DFT results

| Compound | Symmetry | Case | Theory | Remark | Result |
|---|---|---|---|---|---|
| anatase TiO<sub>2</sub> supercell of 12 formula units with 2 Ti replaced by In and 1 O vacancy | - | most stable of the configurations tested, unstressed P1 structure, axes as in ideal anatase with a ≤ b, single-domain constant-strain values at 0 K | r2SCAN+rVV10 with PBEsol's Born charges and ε∞ | this method missed its lab check | dielectric constant along a between fields of ±1 MV/cm 38.7; P(1 MV/cm) − P(0) along a in the stiffer sense 3.28 μC/cm²; energy stored per unit volume at 1 MV/cm along a, in the less easily polarised sense 1.62 J/cm³; P<sub>ind</sub> at 1 MV/cm along the more polarizable of +a and −a 3.39 μC/cm²; energy stored per unit volume at 1 MV/cm along a, in the more easily polarised sense 1.70 J/cm³ |
| amorphous ZrSiO4 | - | one He atom, at one cell's lowest site, centred 2.53 Å from the nearest atom of the undisturbed glass, closest contact He to O 2.56 Å, at rest | r2SCAN+rVV10 | a learned potential made the glass | highest harmonic normal-mode frequency of the gas species with the glass network fixed 270 cm-1; 2nd highest harmonic vibrational wavenumber of the guest in the rigid glass 190 cm-1; 3rd highest harmonic vibrational wavenumber of the guest in the rigid glass 130 cm-1 |
| AlH<sub>2</sub>Cl* on Mo(110) | - | - | r2SCAN+rVV10//rev-vdW-DF2 | the same calculation in rev-vdW-DF2 missed its lab check on binding energies; some starts fell apart, so it may be short-lived | Gibbs free energy change on adsorption (harmonic) at 200 °C and 10 Pa -2.21 eV; Gibbs free energy change on adsorption (harmonic) at 300 °C and 10 Pa -1.96 eV; Gibbs free energy change on adsorption (harmonic) at 400 °C and 10 Pa -1.72 eV |
| the aqueous cleavage of the Si-N bond of Si(NH2)3-N(SiH3)2 (a cluster model of silicon nitride) by HF with HCl | - | 3 further explicit waters, etchant at 1 mol/L, its parts already together, associative path | r2SCAN-D4/SMD//B3LYP-D4 | this method missed its lab check | ΔG of the reactant complex vs. separated reactants (25 °C) -33.3 kJ/mol; G(TS1) − G(separated reactants) for Si–O formation at 25 °C -12.2 kJ/mol; free-energy difference at 25 °C (first intermediate, an adduct, minus separated reactants) -33.5 kJ/mol; Gibbs free energy of TS2 (2 H transfers) relative to the separated reactants at 25 °C -38.3 kJ/mol; G<sub>rel</sub> of intermediate 2 (adduct, 25 °C, reference: reactants at infinite separation) -90.5 kJ/mol; Gibbs free energy of the third intermediate (adduct) relative to the separated reactants at 25 °C -75.1 kJ/mol |
| clean TiSi<sub>2</sub>(001) with the C54 structure | - | reaction Ru(chd)(CO)3 → Ru(chd)(CO)2* + CO* (with further changes of bonds; Ru(chd)(CO)3 = tricarbonyl(1,3-cyclohexadiene)ruthenium), lateral cell area: 1.57 nm² | RPBE//r2SCAN+rVV10 | not checked against measurements; other bonds change too; the slab has a lower form | reaction energy with the products still adsorbed, referenced to the separated reactants -0.75 eV |
| corundum (Al<sub>2</sub>O<sub>3</sub>) | - | Sn substituting for Al, charge 0, spin 1/2, about C3 symmetry, nucleus: Al with 6 O at 1.82 to 1.99 Å, 3.19 Å from the atom with the most spin, mean of 3 alike | DD-PBE0 on HSE06 geometries | this charge is never the stable one | ²⁷Al C<sub>Q</sub> -3.62 MHz; Voronoi spin population of the atom 0.000 electrons |
| amorphous phase of In-Ga-Zn-O with 1:3:2 cation stoichiometry | - | Ga atom (bonded to 4 O; 3.20 Å from the defect) at an O vacancy holding one H (charge -1; as H on metal; the missing O was bonded to 1 Ga and 3 Zn; nearest metals Ga at 1.6 Å, Zn at 1.6 Å, Ga at 2.0 Å, Ga at 3.2 Å and Ga at 3.3 Å) | HSE06 on r2SCAN geometries | such values missed their lab check; a learned potential made the glass; it may ionize in a larger cell; metals trap two of the electrons, and in HSE06 such forms are almost never as stable as charge +1 | ⁷¹Ga quadrupole coupling constant (C_Q) 13.4 MHz |
| AlN(0001) with a mixed 3:1 NH<sub>2</sub>:NH<sub>3</sub> termination, one group on every top Al atom | - | reaction N-H* + Hf(OtBu)4 → N-Hf(OtBu)3* + tBuOH (Hf(OtBu)4 = tetrakis(tert-butoxo)hafnium), lateral cell area: 1.00 nm² | r2SCAN+rVV10 | crowded by its periodic images; the polar slab has an unscreened field | H–O separation at the saddle point for the bond that forms 1.14 Å; Hf–N separation at the saddle point for the bond that forms 2.28 Å; d<sub>TS</sub>(N–H) of the bond cleaved in the reaction 1.37 Å; d<sub>TS</sub>(Hf–O) of the bond cleaved in the reaction 2.26 Å; lower bound on the imaginary frequency along the reaction coordinate at the transition state 164 cm-1; zero-point energy of the transition state less that of the separated reactants 0.04 eV |
| (101)-oriented α-cristobalite SiO<sub>2</sub> with a single-silanol surface concentration of 4.9 × 10¹⁴ cm⁻² | - | O atom (in BCl3HHfO2; bonded to H, B and Hf) of the adsorbed product of the step B-O-H* + HfCl4 → B-O-HfCl3* + HCl (earlier: BCl3 binds at O-H and loses Cl as HCl, then H2O replaces the grafted group's Cl with OH, releasing HCl (twice)), adsorbate coverage of 0.61 per nm² | PBEsol ΔSCF on r2SCAN+rVV10 geometries | not checked against measurements; the product may have lower forms | O 1s core-level shift with respect to O bound to 2 H atoms in gaseous H<sub>2</sub>O -0.50 eV |
| HfO<sub>2</sub> with the monoclinic P21/c structure, Fe acceptors on 6.25% of the cation sublattice, O-site vacancies (1.56%) providing charge compensation | - | fully relaxed, single Hf<sub>30</sub>Fe<sub>2</sub>O<sub>63</sub> SQS | HSE06 | not checked against measurements | theoretical electronic band gap (counting any defect levels) 3.77 eV |
| Si–N bond cleavage by aqueous HF<sub>2</sub>⁻ in the silicon nitride cluster model Si(NHSiH<sub>3</sub>)<sub>2</sub>(NH<sub>2</sub>)-NHSiH<sub>3</sub> | - | associative attack at 1 molar etchant, with 3 more water molecules included explicitly | r2SCAN-D4/SMD//B3LYP-D4 | this method missed its lab check; the change with temperature is unreliable; probably overstates the barrier, as another protonated group would leave first; ωB97M-V's Si-N barriers are far below those from measured etch rates | per-bond log10 TST rate (rate in s⁻¹) for 1 M etchant at T = 80 °C 2.3 |
| C | Fd-3m | uniaxial tension along [111] superimposed on a constant hydrostatic pressure of 8 GPa, other stress components relaxed, stress and strain relative to the hydrostatic state | RPBE | not checked against measurements | ideal tensile strength (ITS, first local maximum in true stress) 87.0 GPa; ε<sub>eng</sub> at peak tensile stress 13.1 % |
| C<sub>2</sub>H<sub>5</sub>(a) → CH<sub>3</sub>CH(a) + H(a) on the Pt(111) facet | - | - | optB88-vdW//rev-vdW-DF2 | not checked against measurements | reaction energy E<sub>rxn</sub>, non-interacting separate adsorbates 0.13 eV |
| cyclo[CCCH2CHCHCHCH2CH] adsorbed on Rh(111) | - | - | RPBE//rev-vdW-DF2 | the same calculation in rev-vdW-DF2 missed its lab check | formation energy (reference species: CH<sub>4</sub>(g), H<sub>2</sub>(g)) 10.18 eV |
| Rh6Sn5B2 | P-62m | r2SCAN structure | r2SCAN with spin–orbit coupling + Boltzmann transport with a constant mean free path | the same calculation in r2SCAN missed its lab check | ordinary Hall coefficient for B ∥ a and ω<sub>cτ</sub> ≪ 1 at 295 K (R<sub>H</sub> < 0 for electrons) 4.38 ×10⁻¹⁰ m³/C; 295 K low-field ordinary Hall coefficient (B along c, electrons negative, holes positive) -0.262 ×10⁻¹⁰ m³/C; directionally averaged low-field Hall coefficient R<sub>0</sub> at T = 295 K 2.84 ×10⁻¹⁰ m³/C |
| BuPO3H2 adsorbed on Ru(0001), with a quarter layer of O in hcp hollows (2×2) | - | associative (non-dissociative) adsorption at 0.57 nm⁻² | r2SCAN+rVV10 | - | shortest interfacial O-Ru bond, adsorbate O to substrate Ru 2.08 Å; shortest hydrogen bond (O-H···O), adsorbate H to acceptor 1.66 Å; largest change in P-O bond length on adsorption -0.043 Å; largest change in O-H bond length on adsorption 0.032 Å |